Simulation summary

Pd7Au3Zn2 (No. 69)
functional: r²SCAN
imaginary part of the interband dielectric function at 3 eV: 11
imaginary part of the interband dielectric function at 5 eV: 5.2

HgAsP (No. 8)
functional: r²SCAN+rVV10
imaginary part of the interband dielectric function at 3 eV: 11
imaginary part of the interband dielectric function at 5 eV: 12